Calculated properties

crystal & symmetry & case & functional & result & experiment \\
\hline
PtPdAuCd & P2/m & +3% (001) biaxial strain & PBEsol & distance from gold to the furthest atom in its first coordination sphere 2.975 angstrom; strain along the (001) plane normal -2.709 % & - \\
Ti$_4$VCN$_4$ & Immm & +1.6% (001) biaxial strain & MACE-MPA-0 (machine-learned potential) & strain energy 8.427 meV/atom; mean biaxial stress (tension positive) 8.729 GPa & - \\
BaPbRu$_2$O$_6$ & P4/mmm & - & PBE & spin polarisation near the Fermi level -0.86 % & - \\
titania(B) & - & ε_[010] = +0.75%, uniaxial & GFN1-xTB (tight binding) & calculated VBM–CBM gap 2.1 eV & TiO2 (TiO2 (B), C2/m): band gap 3.0 eV (n-type) \\